We ran rev-vdW-DF2 on N2O adsorbed on Rh(111) precovered with 6.0 Cl per nm² (1.01 nm² cell) and found that its minimum adsorbate–surface N–Rh distance is 1.99 angstrom, its N–N bond length in the adsorbate is 1.14 angstrom and its intramolecular N–O bond length of the adsorbed species is 1.19 angstrom.